formula & symmetry & case & theory & remark & γ$_{surf}$ [J m⁻²] \\
\hline
TiRu$_{6}$Si$_{5}$ & Cmmm & (010) slab, slab thickness = 18.7 Å & r2SCAN+SOC & doubtful: it includes the strain energy of another functional's geometry & 1.62 \\
Zr$_{4}$RhGa & I422 & (100) slab, slab thickness = 16.6 Å & hybrid DFT (HSE06) & doubtful: it includes the strain energy of another functional's geometry & 1.90 \\
SrLaAu$_{3}$ & Cmcm & (001) slab, slab thickness = 4.6 Å & r2SCAN+rVV10 & doubtful: it includes the strain energy of another functional's geometry & 1.03 \\
InAl$_{3}$N$_{4}$ & R3m & (11$\bar{2}$0) slab, slab thickness = 4.8 Å & DFT (r2SCAN) & - & 2.05 \\
Ir4CuAl5 & P4/mmm & (110) surface, 6.3 Å film & r2SCAN+SOC & doubtful: it includes the strain energy of another functional's geometry & 1.98 \\
CrTi2Te4 & C2/m & (110) surface, 10.8 Å film & DFT (LDA) & doubtful: it includes the strain energy of another functional's geometry & 0.85 \\
YLuS3 & Cmcm & (110) surface, 3.6 Å film & hybrid DFT (HSE06) & - & 0.87 \\
MoPt2Si2Ge & Pmc21 & (110) surface, 9.8 Å film & r2SCAN+D3(BJ)-ATM+SOC & doubtful: it includes the strain energy of another functional's geometry & 2.13 \\